Relaxed structures from a DFT study of the aqueous cleavage of the Ge-Si bond of Ge(OH)F2-SiH3 (a cluster model of SiGe) by HF2⁻; 3 further explicit waters

They can include metastable forms and fragments. Learned potentials proposed many of the starting structures.

The reactants' complex (4 F, 1 Ge, 11 H, 4 O and 1 Si atoms, charge -1, singlet), relaxed in B3LYP-D4 in a continuum of water:
21
pbc="F F F"
O -0.003 0.986 -0.918
Ge -1.459 0.514 -0.016
F -2.078 2.187 0.23
F -0.995 0.275 1.702
Si -3.261 -0.84 -0.806
F 1.464 -1.075 -1.712
F 3.494 -0.468 -0.776
O -0.476 -1.864 -0.109
O 2.383 1.855 0.32
O 1.495 1.081 2.851
H 0.511 0.222 -1.29
H -4.42 0.052 -1.039
H -3.544 -1.829 0.255
H -2.801 -1.468 -2.062
H 0.325 -1.748 -0.677
H -0.136 -2.075 0.775
H 2.911 1.102 -0.018
H 0.611 0.773 2.585
H 1.502 1.706 -0.087
H 1.891 1.378 2
H 2.585 -0.765 -1.207

The products' complex (4 F, 1 Ge, 11 H, 4 O and 1 Si atoms, charge -1, singlet), relaxed in B3LYP-D4 in a continuum of water:
21
pbc="F F F"
O -0.199 -0.024 1.764
Ge 0.274 1.679 1.925
F -0.061 2.583 3.422
F -1.295 2.312 1.241
Si 0.719 0.907 -2.264
F 1.882 1.192 2.623
F 1.14 2.551 0.638
O -2.364 -0.718 0.3
O -0.767 -2.428 -1.137
O 1.366 -1.885 0.513
H -2.648 -0.008 -0.295
H 1.043 2.301 -2.655
H -0.521 0.888 -1.457
H 0.515 0.098 -3.493
H 1.845 0.333 -1.489
H -1.869 -1.353 -0.277
H -1.002 -3.364 -1.047
H 2.053 -1.422 0.009
H 0.889 -1.171 1.003
H -1.049 -0.157 1.262
H 0.048 -2.311 -0.587

An intermediate (4 F, 1 Ge, 11 H, 4 O and 1 Si atoms, charge -1, singlet), relaxed in B3LYP-D4 in a continuum of water:
21
pbc="F F F"
O 0.977 0.911 -0.529
Ge -0.595 0.146 -1.014
F -1.477 1.418 0.09
F -1.066 -1.107 0.182
Si -1.889 0.568 -2.979
F 0.389 -1.226 -1.934
F 1.763 -1.808 2.286
O 1.405 0.55 2.131
O -1.144 1.234 2.75
O 2.086 -2.708 -0.354
H 1.708 0.472 -0.995
H -2.624 -0.68 -3.293
H -2.83 1.688 -2.751
H -0.94 0.894 -4.069
H 1.593 -0.778 2.238
H 0.509 0.794 2.487
H 1.324 0.731 1.158
H -1.24 2.114 3.146
H -1.359 1.356 1.796
H 1.466 -2.185 -0.904
H 1.946 -2.386 0.558

An intermediate (4 F, 1 Ge, 11 H, 4 O and 1 Si atoms, charge -1, singlet), relaxed in B3LYP-D4 in a continuum of water:
21
pbc="F F F"
O -0.573 -3.012 -0.14
Ge -0.937 -1.183 0.047
F -2.426 -1.457 1.145
F 0.788 -0.733 -0.867
Si -2.091 -0.839 -2.035
F 0.111 -1.189 1.609
F -1.112 0.723 0.436
O 2.176 0.296 2.338
O 0.333 2.821 -0.105
O 2.235 1.113 -0.09
H -0.096 -3.34 0.638
H -1.899 -1.983 -2.97
H -3.556 -0.676 -1.824
H -1.593 0.387 -2.712
H 1.577 1.901 -0.136
H 1.375 -0.261 2.169
H -0.313 2.083 0.061
H 0.111 3.172 -0.982
H 1.683 0.326 -0.467
H 1.894 0.971 2.976
H 2.312 0.88 0.908

An intermediate (4 F, 1 Ge, 11 H, 4 O and 1 Si atoms, charge -1, singlet), relaxed in B3LYP-D4 in a continuum of water:
21
pbc="F F F"
O -0.354 -0.862 -0.176
Ge 0.054 1.286 -0.325
F 0.348 3.104 -0.238
F 1.68 0.913 0.587
Si 0.929 0.808 -2.505
F -1.714 1.539 -1.024
F -0.727 1.319 1.315
O -2.866 -0.859 -1.268
O -0.251 -1.805 2.339
O 1.741 -0.084 3.062
H -2.896 -1.149 -2.192
H -0.039 -0.032 -3.253
H 2.221 0.082 -2.403
H 1.147 2.071 -3.256
H 1.779 0.328 2.166
H 0.501 -1.264 2.694
H -0.343 -1.225 0.756
H -2.629 0.095 -1.305
H 2.613 -0.484 3.196
H -1.253 -1.055 -0.541
H 0.058 -2.723 2.369

An intermediate (4 F, 1 Ge, 11 H, 4 O and 1 Si atoms, charge -1, singlet), relaxed in B3LYP-D4 in a continuum of water:
21
pbc="F F F"
O 0.537 0.634 -1.152
Ge -0.6 2.008 -1
F 0.671 2.943 -0.067
F -1.921 1.164 -1.907
Si -0.961 -2.649 -1.483
F -1.674 2.17 0.4
F -0.615 3.311 -2.199
O 1.548 -0.231 1.1
O 1.238 1.958 2.421
O -0.077 -2.087 1.643
H 0.124 -0.138 -1.601
H -0.447 -3.814 -2.323
H -2.372 -2.603 -2.061
H -0.388 -1.549 -2.392
H -0.406 -2.34 0.711
H 1.421 0.572 1.722
H 0.458 1.973 2.998
H 0.984 2.479 1.628
H 0.362 -2.885 1.98
H 1.216 0.086 0.197
H 0.9 -1.001 1.385
